Simulation summary

* AgBi2SbS6 (space group R3): r2SCAN+rVV10 shear modulus G 13.0 GPa, modulus of elasticity in tension 35.6 GPa, transverse contraction ratio 0.37, volumetric mass density 5.77 g/cm3, bulk modulus 40.2 GPa, universal anisotropy 1.4
* CaSc4O6 (space group Cmcm): HSE06 theoretical electronic band gap 0.00 eV
* CaCuSi (space group P63/mmc): r2SCAN electric field gradient Vzz at Ca -1.12 ×10²¹ V/m², (Vxx − Vyy)/Vzz at the Ca site 0.00, Ca quadrupolar coupling constant CQ (absolute value) 1.11 MHz, highest nuclear quadrupole resonance frequency of calcium 0.237 MHz, electric field gradient Vzz at Cu 3.14 ×10²¹ V/m², (Vxx − Vyy)/Vzz at the Cu site 0.00
* BiCuSe2 (space group Pnma): r2SCAN+rVV10 hole mass along the a-axis 1.5 m₀, hole effective mass along [010] 1.7 m₀, hole effective mass along [001] 2.4 m₀
* Co2RuGa3 (space group P4/mmm), 99Ru Mössbauer spectrum: r2SCAN δ(Ru) relative to metallic Ru -0.56 mm/s, Ru quadrupole interaction eQV_zz -0.21 mm/s, electric field gradient Vzz at Ru -2.71 ×10²¹ V/m², (Vxx − Vyy)/Vzz at the Ru site 0.76
* C12H10HgSe2 (space group P21/c): r2SCAN+rVV10 mean Bader charge on mercury atoms 0.43 e, mean Bader charge on carbon atoms -0.07 e, mean Bader charge on hydrogen atoms 0.06 e, mean Bader charge on selenium atoms -0.09 e
* IrAsBr2 (space group P3m1): r2SCAN+rVV10 electric field gradient Vzz at As 21.2 ×10²¹ V/m², (Vxx − Vyy)/Vzz at the As site 0.00, As quadrupolar coupling constant CQ (absolute value) 160 MHz, highest nuclear quadrupole resonance frequency of arsenic 79.8 MHz
* Zr3PbO (space group Cmcm): r2SCAN DOS at the Fermi level 0.71 per eV per atom
* K3NaU3S8 (space group R-3m): r2SCAN+rVV10 minimum U–S interatomic distance 2.69 angstrom, minimum Na–S interatomic distance 2.87 angstrom, minimum K–S interatomic distance 3.15 angstrom
* BaSeF (space group C2/m): r2SCAN+rVV10 shear modulus G 23.3 GPa, modulus of elasticity in tension 60.1 GPa, transverse contraction ratio 0.29, volumetric mass density 5.40 g/cm3, bulk modulus 46.3 GPa, universal anisotropy 0.66
* YVMnSi2 (space group I-4m2): r2SCAN (remark: metallic, and in good metals electrons carry most of the heat) K/μ 1.68, longitudinal wave speed cL 6.09 km/s, transverse wave speed cT 3.51 km/s, average sound speed v_avg 3.90 km/s, Debye temp. 453 K, theoretical minimum κL 1.1 W/m·K
* SrGe2F6 (space group C2/c): r2SCAN r²SCAN bandgap excluding SOC 4.63 eV
* BaSnAs (space group P4/nmm): r2SCAN+rVV10 mean atomic volume 33.7 Å³/atom
* Ca2AsAt (space group R-3m): r2SCAN+rVV10 electric field gradient Vzz at Ca 1.65 ×10²¹ V/m², (Vxx − Vyy)/Vzz at the Ca site 0.00, Ca quadrupolar coupling constant CQ (absolute value) 1.63 MHz, highest nuclear quadrupole resonance frequency of calcium 0.350 MHz, electric field gradient Vzz at As 2.90 ×10²¹ V/m², (Vxx − Vyy)/Vzz at the As site 0.00
* Y2ZrFe9 (space group R-3m): r2SCAN plasma frequency 2.85 eV, rms band velocity at the Fermi level 2.75 ×10⁵ m/s, product of resistivity and mean free path 20.5 ×10⁻¹⁶ Ω m², lowest plasma frequency ωp 2.38 eV, plasma frequency along the direction where it is highest 3.06 eV, best-axis ρλ 18.3 ×10⁻¹⁶ Ω m²
* YZnB5O10 (space group P21/c): r2SCAN electron effective mass at 8° from the c axis 0.63 m₀, electron effective mass along the b axis 0.74 m₀, CB effective mass me* at 8° from the a* direction 0.86 m₀